Simulation summary

Task: estimate the DFT-HSE06 result for a Co interstitial in m-HfO2 (charge state 0, total spin 1/2, approximate point group C1).
Answer: net spin magnetization summed over all Co sites 1.44 electrons, net spin magnetization summed over all Hf sites -0.33 electrons and net spin magnetization summed over all O sites -0.11 electrons

Q: What does LAK ΔSCF on r2SCAN geometries give for an O atom (bonded to 1 H at 0.97 Å, 1 Ti at 2.20 Å and 2 Hf at 2.33 to 2.35 Å; bonded to the added H; 2.1 Å into the amorphous HfO2 from the electrode's outer plane) at H on O's site (2.6 Å into the amorphous HfO2 from the electrode's outer plane) in a stack of a-HfO2 between two TiN(001) contacts (5.2 extra O/nm²) (remark: atoms' shifts narrowly missed their lab check; one small model of the interface; the stack has a lower, rebuilt form; atoms move off their sites; the shift's zero is unsure by a few tenths of an eV)?
A: The ΔEB(O 1s) relative to the mean EB 3 to 5.5 Å from the metal in amorphous HfO2 without the defect is 2.02 eV.

Task: estimate the HSE06 (partly with r2SCAN force constants) + T-matrix and Boltzmann transport result for a Cr atom occupying a Be lattice site in wurtzite BeO (defect conc. 1E20/cm3, q = -1, 5 unpaired e⁻, excl. free-carrier scattering) (remark: the same calculation in r2SCAN missed its lab check on dopants that give free carriers; the defect's scattering is probably a little low; leaves out scattering by the defect's spin or reorientation).
Answer: ⟨τph-def⁻¹⟩ at 3 THz (IFC perturbation only) 1.1 ns⁻¹, ⟨τph-def⁻¹⟩ at 4 THz (IFC perturbation only) 4.6 ns⁻¹, ⟨τph-def⁻¹⟩ at 6 THz (IFC perturbation only) 110 ns⁻¹, ⟨τph-def⁻¹⟩ at 8 THz (IFC perturbation only) 170 ns⁻¹, ⟨τph-def⁻¹⟩ at 12 THz (IFC perturbation only) 120 ns⁻¹ and ⟨τph-def⁻¹⟩ at 16 THz (IFC perturbation only) 140 ns⁻¹

Task: estimate the B2GP-PLYP-D3(BJ)//ωB97X-D3(BJ) result for the gas-phase dissociative ionization e⁻ + ScI2(OH) → ScI2 + OH⁺ + 2 e⁻ (remark: not checked against measurements).
Answer: reaction threshold energy from thermochemistry at 0 K 18.50 eV

Task: estimate the r2SCAN-D4/SMD//B3LYP-D4 result for the aqueous Si(OSiH3)3-OH + H3PO4 reaction (Si–O cleavage, SiO2 cluster model) (3 extra explicit H2O, [etchant] = 1 M, associative pathway) (remark: this method missed its lab check).
Answer: Gibbs energy of activation at 25 °C taken as the largest increase from the reactants or any preceding minimum 60.1 kJ mol⁻¹ and log10(k_Eyring/s⁻¹) per bond at 25 °C with 1 mol/L etchant 2.3

Task: estimate the transition-state theory on ωB97M-V//PBE0-D3(BJ) result for the gas-phase reaction GaMe3 + HF → GaMe2F + CH4 (remark: not checked against measurements; the barrier from the reactants' complex may be much higher).
Answer: log10 of the rate per molecule in s⁻¹ at a co-reactant partial pressure of 100 Pa and 200 °C 1.3, log10 of the rate per molecule in s⁻¹ at a co-reactant partial pressure of 100 Pa and 300 °C 1.6 and log10 of the rate per molecule in s⁻¹ at a co-reactant partial pressure of 100 Pa and 400 °C 1.9

Q: What does unimolecular rate theory on CCSD(T)//PBE0-D3(BJ) give for gaseous ZrBr4 (at 10 Pa with 100 Pa N2 as the bath gas) (remark: the same calculation in ωB97M-V missed its lab check on main-group rates)?
A: The upper bound on the total one-step unimolecular decomposition rate constant, as log10(k/s⁻¹), at 100 °C is -39.4, the upper bound on the total one-step unimolecular decomposition rate constant, as log10(k/s⁻¹), at 200 °C is -27.6, the upper bound on the total one-step unimolecular decomposition rate constant, as log10(k/s⁻¹), at 300 °C is -20.1 and the upper bound on the total one-step unimolecular decomposition rate constant, as log10(k/s⁻¹), at 400 °C is -15.0.

Q: What does DFT-PBEsol give for tetragonal (P42/nmc) HfO2 with Y on 6.25% of the cation sites and compensating vacancies on 1.56% of the O sites (clamped to the polar phase's (001) plane at -2% biaxial strain, in its own lowest orientation, one quasi-random Hf30Y2O63 cell) (remark: the same calculation in r2SCAN+rVV10 missed its lab check)?
A: The ⟨ε^S⟩, static relative permittivity is 40.9, the clamped static out-of-plane κ for a fourfold axis lying in the film plane is 50.6, the smallest principal component of the clamped static dielectric tensor is 21.4, the ε2^S (static, ε1^S ≤ ε2^S ≤ ε3^S, principal values) is 43.1 and the highest principal static relative permittivity at constant strain is 58.3.

Task: estimate the r2SCAN-D4//ωB97X-D3(BJ) result for the gas-phase dissociative ionization e⁻ + SiH2(iPr) → SiH(iPr) + H⁺ + 2 e⁻ (remark: not checked against measurements).
Answer: reaction threshold energy from thermochemistry at 0 K 16.66 eV

Task: estimate the LAK on r2SCAN geometries result for Si3Ge (P-4m2) with Sb on 2.08% of the Si sites (7.5×10²⁰ cm⁻³) (ordered alloy, periodic array of neutral dopants, site beside 2 Si and 2 Ge, at the undoped r2SCAN lattice, site symmetry mm2, no spin-orbit coupling) (remark: the same calculation in HSE06 missed its lab check; another form is close in energy, and other methods may prefer it; the sampled k-points may miss some valleys).
Answer: EF − EV 1.269 eV, optical (conductivity) effective mass of electrons 0.458 m_0 and unscreened Drude plasma energy 1.51 eV

Q: What does r2SCAN+rVV10 give for polar orthorhombic (Pca21) ZrO2 with Zn on 3.12% of the cation sites and compensating vacancies on 1.56% of the O sites (stress-free, one quasi-random Zr31ZnO63 cell, uniform polarization reversal through the tetragonal structure) (remark: not checked against measurements)?
A: The energy barrier for polarization reversal is 29.0 meV per formula unit, the reaction energy of polarization switching, E_final − E_initial, without dopant rearrangement is 7.9 meV per formula unit and the spontaneous polarization Ps (half the switched charge along c) is 49.0 μC/cm2.

Task: estimate the transition-state theory on r2SCAN+rVV10 result for the reaction Si-C + HBr → Si-Br + H-C of one molecule with one Si-C bond in amorphous hydrogenated silicon carbonitride (a-SiCN:H) containing 39 at.% hydrogen (Si36N22C28H54 model) (at one 1.89 Å bond picked for a low transition state, with the attacked Si bonded to 1 H, 2 N and 1 C, and the leaving C to 1 H and 3 Si at angles of 99°, 112° and 124° to the bond) (remark: not checked against measurements; the glass is a bond-switching model; the highest of 2 saddles; no tunnelling or back reaction).
Answer: log10 prefactor (s⁻¹, incl. ZPE term, 900 °C) 12.8

Task: estimate the HSE06 ΔSCF on r2SCAN+rVV10 geometries result for an Al atom (in C2H6Al; bonded to 2 C, and to Cl of the surface) of reacted AlMe3 (split into C2H6AlCl (with Cl from the slab, with no bond to the surface) and CH3 (on Si)) on Cl/Si(111) (1 ML, one Cl on each top Si) (areal coverage of 0.87 per square nanometer) (remark: its lab check passed, but had no case like this; its calibration, in a metal, may not carry over; other products may be lower).
Answer: Al 2p3/2 binding energy (referenced to the vacuum level of the adsorbate-free surface, calibrated to one measured line) 79.27 eV

Q: What does detailed balance with unit sticking on r2SCAN+rVV10//rev-vdW-DF2 give for CH2CHCHCH2/t-MoSi2(112) (Si-terminated) (remark: the same calculation in rev-vdW-DF2 missed its lab check on binding energies)?
A: The log₁₀ of the desorption rate coefficient in s⁻¹ at 200 °C is -7.3, the log₁₀ of the desorption rate coefficient in s⁻¹ at 300 °C is -2.9 and the log₁₀ of the desorption rate coefficient in s⁻¹ at 400 °C is 0.2.

Q: What does HSE06 ΔSCF on r2SCAN+rVV10 geometries give for an F atom (in F4P; bonded to P; F-P 1.55 Å; one of 2 alike) of reacted PF5 (split into F4HOP (with OH from the slab, with no bond to the surface) and F (on Al)) on hydroxylated (0001) surface of α-Al2O3 with a bridging OH density of 15.3 nm⁻² (areal coverage of 0.73 per square nanometer) (remark: its lab check passed, but had no case like this; other products may be lower)?
A: The F 1s binding energy (referenced to the vacuum level of the adsorbate-free surface, calibrated to one measured line) is 692.67 eV.

Task: estimate the DFT-PBEsol result for a Br atom occupying a C lattice site in 4H-SiC [#186] (polytype 4H, h site of the C sublattice, defect charge +3) (remark: from a small supercell, whose images affect the defect strongly).
Answer: on-site IFC of Br (softest axis) 13.6 eV/Å², on-site force constant of Br along the intermediate principal axis 13.8 eV/Å² and on-site spring constant k_max of bromine in the direction of greatest stiffness 13.8 eV/Å²